compound	symmetry	system	functional	DOS near EF (about ±0.4 eV) [states/eV per atom]
TiNbZn4	No. 216	-	HSE	0.771
Zr2N2Te	No. 164	neutral antisite tellurium on the zirconium sublattice, 30-atom cell	r²SCAN	0.096
Hf3ZrPd2	No. 99	neutral antisite zirconium on the hafnium sublattice (next to 9 Hf and 5 Pd), 24-atom cell	r²SCAN	0.642
Pt2CuGa	No. 123	gold replacing platinum, 25% Au	DFT-LDA	0.260